{"compound": "WMoTe4", "system": "As substituting for Te (site 4 of 4) in a sheet, 12.5% As", "method": "DFT (PBEsol)", "out-of-plane distance between the outermost atoms [Å]": 4.204, "mean dopant-site bond length (CN = 3) [Å]": 2.530, "relative change in area per atom [%]": 1.030}
{"compound": "Hf2NbTi2C5", "space_group": "Imm2", "system": "(010) surface, 8.9 Å film", "method": "r2SCAN meta-GGA", "remark": "doubtful: it includes the strain energy of another functional's geometry", "surface formation energy [J/m^2]": 1.68}
{"compound": "monoclinic AlNbO4", "method": "DFT (PBEsol)", "cell volume per atom [A^3/atom]": 11.7}
{"compound": "Cu3Au-type TiPt3", "method": "r2SCAN meta-GGA", "DOS near E_F (about ±0.2 eV) [states/eV per atom]": 0.353, "⟨v_F⟩ [10⁵ m/s]": 2.838}
{"compound": "rock-salt ScSe", "space_group": "Fm-3m", "system": "(001) surface, 16.2 Å film", "method": "r2SCAN meta-GGA", "remark": "doubtful: it includes the strain energy of another functional's geometry", "surface formation energy [J/m^2]": 0.35}
{"compound": "WMoS3Te", "system": "isolated sheet", "method": "HSE06 hybrid DFT", "remark": "doubtful", "CBM depth below vacuum [eV]": 4.29}
{"compound": "PtNiGeSi", "space_group": "Pmc21", "method": "MACE-MPA-0 (machine-learned potential)", "Hill-averaged shear modulus G_H [GPa]": 63.34, "Young's modulus (Voigt–Reuss–Hill average) [GPa]": 166.6, "Poisson's ratio ν_H in the Hill approximation": 0.316, "longitudinal acoustic velocity (polycrystalline average) [km/s]": 4.802, "transverse elastic wave velocity in the polycrystal [km/s]": 2.493, "θ_D from elastic constants [K]": 341.1}
{"compound": "ordered In0.75Ga0.25Te", "space_group": "I422", "method": "PET-OMat-S (machine-learned potential)", "cell volume per atom [A^3/atom]": 32.6}
{"compound": "Mn5Pt3Ni4 intermetallic", "space_group": "Pm", "method": "DFT (PBEsol)", "remark": "not the ground state", "ΔE_f [eV/atom]": -0.06}
{"compound": "Na2MnCl4 (sodium manganese chloride)", "space_group": "Pbam", "system": "(010) surface plane, 11.7 Å film", "method": "DFT (PBEsol)", "ionization energy [eV]": 5.31}
{"compound": "KCd13", "space_group": "Fm-3c", "system": "In substituting for Cd (12-fold site), 1 in 26", "method": "PET-OMat-S (machine-learned potential)", "substitution energy E_sub [eV]": 0.08}
{"compound": "TiCoNiAl intermetallic", "space_group": "P4mm", "system": "(110) surface plane, 8.4 Å film", "method": "DFT (PBEsol)", "DOS near E_F (about ±0.2 eV) [states/eV per atom]": 0.760}